DFT results

crystal; space group; theory; remark; isotropic Poisson ratio (VRH); longitudinal acoustic velocity (polycrystalline average) [km/s]; vt (polycrystal) [km/s]; θD from the mean sound velocity [K]
cubic CoRu7; Fm-3m; DFT (PBEsol); -; 0.236; 7.111; 4.182; 586.8
HfRuCoAl; F-43m; DFT (PBEsol); -; 0.274; 5.685; 3.171; 435.1
orthorhombic VFeIrPt; Pmmm; DFT (r2SCAN); doubtful; 0.258; 5.313; 3.036; 419.2
cubic MgYPt4; F-43m; DFT (r2SCAN); -; 0.324; 4.435; 2.261; 288.4